Computed values

According to r2SCAN+SOC, a (112̄0)-oriented Au1 Ba1 Pd2 surface [R3̄m] (9.2 Å slab) has a surface energy of 0.95 J/m2.
According to DFT (PBEsol), a (100)-oriented As1 Sn1 surface [I4mm] (9.9 Å slab) has a surface energy of 0.69 J/m2.
According to HSE12, a (110)-oriented Co3 Mo1 Ti4 surface [P4/mmm] (10.7 Å slab) (remark: doubtful: it includes the strain energy of another functional's geometry) has a surface energy of 2.08 J/m2.
At the PET-OMAD-S (machine-learned potential) level, a (112̄0)-oriented K1 Li2 Lu1 Sb2 surface [P3̄m1] (9.2 Å slab) shows a surface energy of 0.47 J/m2.
According to PET-OMat-S (machine-learned potential), a (010)-oriented Ir1 Pd1 Si2 surface [P2₁/m] (8.8 Å slab) has a surface energy of 1.65 J/m2.
At the DFT (r2SCAN) level, the (100) surface of InAl2As2Sb [I-4m2] (10.6 Å film) shows a surface energy of 0.67 J/m2.
At the r2SCAN+SOC level, the (010) surface of Ga3AlN2As2 [Cm] (3.5 Å film) (remark: doubtful: it includes the strain energy of another functional's geometry) shows a surface energy of 0.12 J/m2.
At the r2SCAN+D3(BJ)-ATM level, a (112̄0)-oriented Al2 As4 B1 In1 surface [R3m] (3.9 Å slab) (remark: doubtful: it includes the strain energy of another functional's geometry) shows a surface energy of 0.52 J/m2.
According to DFT (PBEsol), a (001)-oriented Nb1 Ta10 surface [C2/m] (7.1 Å slab) has a surface energy of 2.97 J/m2.
At the DFT (PBEsol) level, the (11-20) surface of YCo2Zn [R3m] (8.0 Å film) shows a surface energy of 1.80 J/m2.
At the r2SCAN+D3(BJ)-ATM level, a (010)-oriented Al2 As2 Ga1 Sb1 surface [Imm2] (6.2 Å slab) shows a surface energy of 0.99 J/m2.
According to DFT (LDA), a (110)-oriented N2 Si1 surface [Pa3̄] (4.7 Å slab) (remark: doubtful: it includes the strain energy of another functional's geometry) has a surface energy of 4.96 J/m2.